First-principles data

DD-PBE0 on r2SCAN geometries run on interstitial Ag in amorphous Si3N4, net charge +1, mean of the cells (remark: not checked against measurements; a learned potential made the glass; a lower path may be missing; the guest binds to a flaw of the glass in some cells) finished: barrier for 10 Å migration out of its deepest site = 3.53 eV
r2SCAN+rVV10 on r2SCAN geometries run on interstitial Ta in amorphous InGaZnO4, net charge +5, mean of the cells (remark: not checked against measurements; a learned potential made the glass; a saddle is unconfirmed; a lower path may be missing) finished: barrier for 10 Å migration out of its deepest site = 5.99 eV
DFT (r2SCAN) run on interstitial Ir in amorphous LaAlO3, net charge +1, mean of the cells (remark: not checked against measurements; a learned potential made the glass; an electronic state is unsure; a saddle is unconfirmed) finished: barrier for 10 Å migration out of its deepest site = 3.23 eV
PBEsol on r2SCAN geometries run on an extra Rh atom in amorphous Al3O3N, charge +1, mean over cells (remark: not checked against measurements; a learned potential made the glass) finished: barrier for 10 Å migration out of its deepest site = 2.58 eV
DD-PBE0 on r2SCAN geometries run on interstitial Co in amorphous Ge2As3Se5, net charge +1, mean of the cells (remark: not checked against measurements; a learned potential made the glass; the guest binds to a flaw of the glass in some cells) finished: barrier for 10 Å migration out of its deepest site = 1.10 eV
DFT (r2SCAN) run on interstitial Ni in amorphous Zr2Al2O7, net charge 0, mean of the cells (remark: not checked against measurements; a learned potential made the glass; charge or spin leaves the guest in some cells; an electronic state is unsure) finished: barrier for 10 Å migration out of its deepest site = 1.86 eV
r2SCAN+rVV10 on r2SCAN geometries run on an extra Ti atom in hydrogenated amorphous silicon carbonitride (SiCN:H) with 39% H, charge +1, mean over cells (remark: not checked against measurements; the glass is a bond-switching model; an electronic state is unsure; a lower path may be missing; a saddle is unconfirmed) finished: barrier for 10 Å migration out of its deepest site = 3.41 eV
DFT (r2SCAN) run on an extra Ni atom in amorphous In2O3, charge +2, mean over cells (remark: not checked against measurements; a learned potential made the glass; charge or spin leaves the guest in some cells; an electronic state is unsure) finished: barrier for 10 Å migration out of its deepest site = 2.35 eV
DD-PBE0 on r2SCAN geometries run on an extra Cr atom in amorphous InGaZnO4, charge +3, mean over cells (remark: not checked against measurements; a learned potential made the glass) finished: barrier for 10 Å migration out of its deepest site = 3.29 eV
HSE06 on r2SCAN geometries run on an extra Y atom in amorphous silicon oxycarbide with 9% C and no H, charge +1, mean over cells (remark: not checked against measurements; the glass is a bond-switching model; charge or spin leaves the guest in some cells; an electronic state is unsure; a lower path may be missing) finished: barrier for 10 Å migration out of its deepest site = 3.62 eV
PBEsol on r2SCAN geometries run on interstitial Rh in amorphous Nb2O5, net charge +3, mean of the cells (remark: not checked against measurements; a learned potential made the glass) finished: barrier for 10 Å migration out of its deepest site = 2.55 eV
HSE06 on r2SCAN geometries run on an extra Sc atom in fluorosilicate glass (SiOF) with 7% F, charge +1, mean over cells (remark: not checked against measurements; the glass is a bond-switching model; a lower path may be missing) finished: barrier for 10 Å migration out of its deepest site = 2.86 eV
DD-PBE0 on r2SCAN geometries run on an extra Ga atom in hydrogenated amorphous silicon carbonitride (SiCN:H) with 21% H, charge 0, mean over cells (remark: not checked against measurements; the glass is a bond-switching model; the guest binds to a flaw of the glass in some cells; charge or spin leaves the guest in some cells) finished: barrier for 10 Å migration out of its deepest site = 2.99 eV